Simulation summary

monoclinic InGa₃Al₂P₆ (#5), neutral In_Al center, 36-atom supercell
functional: HSE06
calculated largest gap near E_F: 2.252 eV
calculated E_LUMO − E_HOMO: 2.252 eV

KRhSe2 (R-3m)
functional: PBEsol
C13: 36.04 GPa
C33: 67.13 GPa
C44: 29.18 GPa
isotropic Poisson ratio (VRH): 0.275

orthorhombic caesium octahydrotriborate (#63), C_B center (5-fold site), substitution level 1/18
functional: TASK
M_tot per cell: 1.006 μB
maximum spin magnetic moment on a single atom: 0.273 μB

Ti2Pd, (101) film, about 12 Å thick, with Mg for the outermost Ti
functional: HSE06
calculated bandgap: 0.00 eV

tetragonal yttrium tetraboride (#127), Sc_Y center, substitution level 1/8
functional: PET-OMAD-S (machine-learned potential)
substitution energy E_sub: 0.81 eV

monoclinic RbLiZnO₂ (#12)
functional: r2SCAN
calculated largest gap near E_F: 2.822 eV
calculated E_LUMO − E_HOMO: 2.822 eV

rhombohedral CsTmS₂ (#166)
functional: PBEsol
magnetic moment per atom: 0.50 μ_B/atom

triclinic ordered In₀.₅Al₀.₅As₀.₂₅Sb₀.₇₅ (010) (#1), 6.6 Å thin film
functional: HSE12s
ionization potential (IP): 5.20 eV